First-principles data

NbRuCo2 in I4/mmm
functional: SevenNet-0 (machine-learned potential)
remark: doubtful: it relaxed to a cell whose proportions differ from the given one's by over 8%
min. optical phonon freq. at Γ (imag. as negative): 100.0 cm⁻¹

Ru2IrCo3Ni2 in Pmmm
functional: PET-OMat-S (machine-learned potential)
min. optical phonon freq. at Γ (imag. as negative): 119.5 cm⁻¹

La2YO2 in I4/mmm
functional: MACE-MPA-0 (machine-learned potential)
min. optical phonon freq. at Γ (imag. as negative): 40.29 cm⁻¹

YGaO3 in R3c
functional: MACE-MPA-0 (machine-learned potential)
min. optical phonon freq. at Γ (imag. as negative): 149.9 cm⁻¹

Ta6W in C2/m
functional: SevenNet-l3i5 (machine-learned potential)
min. optical phonon freq. at Γ (imag. as negative): 72.37 cm⁻¹

Mg5RhAg in P4/mmm
functional: PBEsol
min. optical phonon freq. at Γ (imag. as negative): 76.45 cm⁻¹

NaAlTe2 in I-42d
functional: optPBE-vdW
min. optical phonon freq. at Γ (imag. as negative): 38.25 cm⁻¹

Sn6SiC in P3m1
functional: GFN1-xTB (tight binding)
min. optical phonon freq. at Γ (imag. as negative): -35.46 cm⁻¹

Ta5Nb4 in Fmmm
functional: PBEsol
min. optical phonon freq. at Γ (imag. as negative): 87.27 cm⁻¹

V2CrRh9 in P4/mmm
functional: MACE-MPA-0 (machine-learned potential)
min. optical phonon freq. at Γ (imag. as negative): 103.4 cm⁻¹

RhC6N6H3 in P-31m
functional: PBEsol
min. optical phonon freq. at Γ (imag. as negative): 104.6 cm⁻¹

Ca2HfFeO6 in Fm-3m
functional: PBEsol
min. optical phonon freq. at Γ (imag. as negative): -193.1 cm⁻¹

MnFePd2 in I4/mmm
functional: SevenNet-l3i5 (machine-learned potential)
remark: not the ground state
min. optical phonon freq. at Γ (imag. as negative): 94.46 cm⁻¹

NbIrCoCu in F-43m
functional: MACE-MPA-0 (machine-learned potential)
min. optical phonon freq. at Γ (imag. as negative): 159.9 cm⁻¹

VCoSi in R-3m
functional: HSE06
min. optical phonon freq. at Γ (imag. as negative): 193.2 cm⁻¹

TaSSe, 2D sheet, uniaxial strain of +3% parallel to the shortest primitive vector, no Poisson relaxation
functional: PET-OMat-S (machine-learned potential)
min. optical phonon freq. at Γ (imag. as negative): 153.4 cm⁻¹

Pt2AuSn4 in R-3m
functional: PET-OMat-S (machine-learned potential)
min. optical phonon freq. at Γ (imag. as negative): 41.20 cm⁻¹

ReRu2Sb in I4/mmm
functional: HSE06
min. optical phonon freq. at Γ (imag. as negative): -30.49 cm⁻¹

CsRbCa2Bi2 in P4mm
functional: PET-MAD-S 1.6 (machine-learned potential)
min. optical phonon freq. at Γ (imag. as negative): 45.84 cm⁻¹

C7H7NO3S in P-1, at 4 GPa
functional: rVV10
min. optical phonon freq. at Γ (imag. as negative): 65.48 cm⁻¹

Sr3Tl in P4/mmm
functional: PBEsol
min. optical phonon freq. at Γ (imag. as negative): 50.91 cm⁻¹

Cs2FeSe2O6 in R-3m
functional: MACE-MPA-0 (machine-learned potential)
min. optical phonon freq. at Γ (imag. as negative): 61.68 cm⁻¹

CsH in Pm-3m, +1% biaxial strain in the (111) plane
functional: PBEsol
min. optical phonon freq. at Γ (imag. as negative): 335.5 cm⁻¹
mean high-frequency relative permittivity: 3.911
direction-averaged n(0): 1.978
birefringence (n_e − n_o): -0.002
experiment: unstrained CsH (Fm-3m): refractive index = 1.28 (at 589 nm)

Y6O6TeS2 in P-31m
functional: MACE-MPA-0 (machine-learned potential)
min. optical phonon freq. at Γ (imag. as negative): 94.56 cm⁻¹